DFT results

| Compound | Symmetry | Case | lab value | Method | Energy of formation [eV per atom] |
|---|---|---|---|---|---|
| Mn2CoSi3 | P21 | - | - | DFT-r2SCAN | -0.37 |
| CrN | F-43m | - | CrN (Fm-3m): formation enthalpy -29.8 kcal/mol (298 K) | DFT-r2SCAN | -0.67 |
| Ag2Ca2SiO5 | C2 | spin polarisation off | - | DFT-r2SCAN | -2.34 |
| Ga2Ge3Bi5 | Pm | - | - | r²SCAN+rVV10 | 0.05 |
| Sr2YMnO5 | Pnma | - | - | r²SCAN+U | -2.99 |
| IrFeMn | Imm2 | - | - | DFT-r2SCAN | -0.22 |
| InMg4PSe4 | P63mc | - | - | r²SCAN+rVV10 | -1.21 |
| Sn2Ga2Ti | Pn-3m | - | - | DFT-r2SCAN | -0.19 |
| WZrO5 | Pbcm | - | - | r²SCAN+rVV10 | -2.88 |
| IrAuO4 | P21/c | - | - | r²SCAN+rVV10 | -0.53 |
| CrVHfC | P4/nmm | - | - | DFT-r2SCAN | -0.42 |
| ordered In0.5Al0.5N | Pmc21 | - | - | DFT-r2SCAN | -0.83 |
| Cr4Sb2P3 | C2/m | - | - | r²SCAN+rVV10 | -0.31 |
| Au5Ru3 | Cmcm | - | - | DFT-r2SCAN | 0.04 |
| Y2MgSiO6 | Cmc21 | - | - | r²SCAN+U | -3.48 |
| Mn2NiO4 | P2/m | - | - | r²SCAN+U | -1.74 |
| Ta7B2 | I-4m2 | - | - | DFT-r2SCAN | -0.39 |
| GeIr2O5 | Cc | - | - | DFT-r2SCAN | -1.13 |
| In2BaSe4 | Pnma | - | - | DFT-r2SCAN | -1.20 |
| Lu2MoO6 | C2/c | - | - | DFT-r2SCAN | -3.16 |
| FeMnSi5 | P4/nmm | - | - | DFT-r2SCAN | -0.10 |
| phenakite-type BeLi2F4 | - | - | formation enthalpy -3.3391 eV/atom | r²SCAN+rVV10 | -3.35 |
| MgSn2As2 | C2 | no spin | - | r²SCAN+rVV10 | -0.31 |
| ScMg2N2H | R3m | - | - | DFT-r2SCAN | -1.16 |